First-principles data

According to r2SCAN with HSE06 band edges, Mo on Hf's site in HfO2 (space group Pca21) has a maximum stable charge state of 2 e and a lowest stable charge state q of -4 e.

At the r2SCAN with HSE06 band edges level, interstitial Li in rutile GeO2 (space group P42/mnm) (remark: a lower state may be missing) shows a maximum stable charge state of 1 e and a lowest stable charge state q of 0.00 e.

At the HSE level, substitutional phosphorus on the selenium site (PSe) in cristobalite-like GeSe2 (space group I-42d) (remark: not checked against measurements) shows a maximum stable charge state of 1 e and a lowest stable charge state q of -1 e.

At the DD-RSH-CAM level, substitutional ruthenium on the gallium site (RuGa) in zinc-blende GaAs shows a maximum stable charge state of 1 e and a lowest stable charge state q of -1 e.

According to r2SCAN with HSE06 band edges, platinum at an interstitial site (Pt(i)) in 4H-SiC (remark: a lower state may be missing; a further charge may be stable) has a maximum stable charge state of 2 e and a lowest stable charge state q of 0.00 e.

According to HSE, substitutional silver on the yttrium site (AgY) in cubic Y2O3 (space group Ia-3) (Wyckoff 8a site, 6-fold coordinated by O, mean neighbour distance 2.28 Å) has a maximum stable charge state of 2 e and a lowest stable charge state q of -2 e.

At the HSE level, C on Sb's site in zinc-blende GaSb (space group F-43m) (remark: not checked against measurements) shows a maximum stable charge state of 0.00 e and a lowest stable charge state q of -1 e.

According to DD-RSH-CAM, substitutional lead on the silicon site (PbSi) in Si2ON2 (space group Cmc21) (remark: a further charge may be stable) has a maximum stable charge state of 4 e.

At the DD-RSH-CAM level, iron at an interstitial site (Fe(i)) in zinc-blende InP (space group F-43m) (remark: a lower state may be missing; a further charge may be stable; this method missed its lab check) shows a maximum stable charge state of 2 e and a lowest stable charge state q of 0.00 e.

According to HSE, substitutional carbon on the sulfur site (CS) in 3R-MoS2 (space group R3m) (Wyckoff 3a site, 3-fold coordinated by Mo, mean neighbour distance 2.40 Å) (remark: a further charge may be stable) has a maximum stable charge state of 0.00 e and a lowest stable charge state q of -1 e.

According to DD-RSH-CAM, substitutional bismuth on the gallium site (BiGa) in ZnInGaO4 (space group R3m) (remark: a further charge may be stable) has a maximum stable charge state of 2 e and a lowest stable charge state q of 0.00 e.

At the HSE level, Hf on B's site in BN (space group F-43m) (remark: a further charge may be stable; this method missed its lab check) shows a maximum stable charge state of 1 e and a lowest stable charge state q of 0.00 e.

According to r2SCAN with HSE06 band edges, substitutional boron on the oxygen site (BO) in wurtzite ZnO (space group P63mc) (remark: a further charge may be stable) has a maximum stable charge state of 3 e and a lowest stable charge state q of 2 e.

At the r2SCAN with HSE06 band edges level, substitutional tellurium on the silicon site (TeSi) in FeSi-type RuSi (space group P213) (remark: a further charge may be stable; this method missed its lab check) shows a maximum stable charge state of 2 e and a lowest stable charge state q of 0.00 e.

At the DD-RSH-CAM level, substitutional aluminum on the cadmium site (AlCd) in wurtzite CdSe (remark: this method missed its lab check) shows a maximum stable charge state of 1 e and a lowest stable charge state q of 0.00 e.

At the r2SCAN with HSE06 band edges level, substitutional iron on the aluminum site (FeAl) in B3 AlAs (remark: a further charge may be stable; this method missed its lab check) shows a maximum stable charge state of 0.00 e and a lowest stable charge state q of -1 e.

At the r2SCAN with HSE06 band edges level, substitutional ruthenium on the boron site (RuB) in Al7BN8 (space group Cm) (chemically ordered alloy) (remark: a charge may not be stable) shows a maximum stable charge state of 3 e.

At the HSE level, substitutional silicon on the niobium site (SiNb) in B-Nb2O5 (space group C2/c) (remark: not checked against measurements) shows a maximum stable charge state of 3 e and a lowest stable charge state q of -1 e.

At the HSE level, boron at an interstitial site (B(i)) in tellurobismuthite (Bi2Te3) (remark: a lower state may be missing; this method missed its lab check) shows a maximum stable charge state of 3 e and a lowest stable charge state q of 0.00 e.

At the r2SCAN with HSE06 band edges level, oxygen at an interstitial site (O(i)) in 3C-GaP (remark: a further charge may be stable; a charge may not be stable; a lower state may be missing) shows a maximum stable charge state of 0.00 e and a lowest stable charge state q of -2 e.

At the DD-RSH-CAM level, substitutional carbon on the fluorine site (CF) in α-AlF3 (remark: a further charge may be stable) shows a maximum stable charge state of 3 e and a lowest stable charge state q of -3 e.

At the HSE level, substitutional carbon on the magnesium site (CMg) in MgAl2O4 spinel (remark: a further charge may be stable) shows a maximum stable charge state of 2 e and a lowest stable charge state q of -2 e.

According to r2SCAN with HSE06 band edges, silver at an interstitial site (Ag(i)) in ZrO2 (space group Pca21) (remark: a further charge may be stable; a lower state may be missing; the carriers may be the host's own) has a maximum stable charge state of 3 e and a lowest stable charge state q of -1 e.

According to r2SCAN with HSE06 band edges, interstitial F in Cu2O (space group Pn-3m) (remark: a lower state may be missing; a further charge may be stable) has a maximum stable charge state of 0.00 e and a lowest stable charge state q of -1 e.